## amorphous In-Zn oxide (In:Zn = 1:1), O atom (bonded to 2 In and 2 Zn; 3.79 Å from the defect) at interstitial H (charge -1; as H on metal; nearest metals Zn at 1.7 Å, Zn at 1.8 Å, In at 2.8 Å, Zn at 2.9 Å and Zn at 3.1 Å)
r²SCAN results
remark: such values missed their lab check; a learned potential made the glass; usually not the lowest form at this charge
quadrupole coupling C_Q of ¹⁷O: -3.23 MHz
field-gradient asymmetry η: 0.68

## amorphous In-Ga-Zn oxide (In:Ga:Zn = 1:1:2), O atom (bonded to 2 In, 1 Ga and 1 Zn; 2.68 Å from the defect) at interstitial H (charge +1; as a hydroxyl; nearest metals Ga at 2.3 Å, Zn at 2.4 Å, Zn at 2.5 Å, Zn at 2.6 Å and In at 3.1 Å)
LAK on r2SCAN geometries results
remark: such values missed their lab check; a learned potential made the glass
quadrupole coupling C_Q of ¹⁷O: 1.38 MHz

## low-density amorphous InGaZnO₄ (4.75 g/cm³), O atom (bonded to 2 In and 1 Ga at 1.86 to 2.14 Å), defect-free, quenched sample 7
LAK on r2SCAN geometries results
remark: such values missed their lab check; a learned potential made the glass
quadrupole coupling C_Q of ¹⁷O: 4.30 MHz

## amorphous In-Ga-Zn-O (In:Ga:Zn = 10:1:1), O atom (bonded to 3 In and 1 Zn; 2.77 Å from the defect) at an O vacancy holding one H (charge -1; as H on metal; the missing O was bonded to 4 In; nearest metals In at 1.7 Å, In at 1.9 Å, In at 2.2 Å, In at 3.1 Å and In at 3.7 Å)
HSE06 on r2SCAN geometries results
remark: such values missed their lab check; a learned potential made the glass; it may ionize in a larger cell; metals trap two of the electrons, and in HSE06 such forms are almost never as stable as charge +1
quadrupole coupling C_Q of ¹⁷O: -2.59 MHz